wolframite-type scandium orthotantalate (P2/c, monoclinic), ε_biax = -3% in the (001) plane; DFT (PBEsol); calculated band gap 4.11 eV
Zn2GeSiN4 (P2_1, monoclinic); HSE06@PBE; calculated band gap 4.36 eV
AlGa2Sb3 (I-4m2, tetragonal), sheared by +2.25% between the [110] and [001] axes; DFT-LDA; calculated band gap 0.00 eV
Ga3P2As (P3m1, trigonal), sheared by +1.5% between the [11-20] and [0001] axes; DFT-LDA; calculated band gap 1.13 eV
MoTiN (C2, monoclinic); DFT (PBE); calculated band gap 0.00 eV
CuSO3 (P2_1/m, monoclinic); PBEsol+U+D3; calculated band gap 0.83 eV
silicon(IV) oxide (Pna2_1, orthorhombic); rSCAN; calculated band gap 6.15 eV [lab value: SiO2 (quartz, P3121): band gap 9.0 eV (approximate)]
Al3Ta3N8 (Pm); r2SCAN meta-GGA; calculated band gap 1.81 eV